DFT results

Formula & Space group & Method & Result \\
\hline
Al$_2$Ba$_2$GeSi & #25 & GGA-PBEsol & logarithmic mean energy of the phonons that couple 8.7 meV; London penetration depth without defects 85 nm; coherence length without defects 41 nm; spread of the superconducting gap over the Fermi surface 25 %; product of λ and the phonons' mean square energy 174 meV² \\
RhLaSbO & #129 & GGA-PBEsol & logarithmic mean energy of the phonons that couple 12.4 meV; product of λ and the phonons' mean square energy 110 meV² \\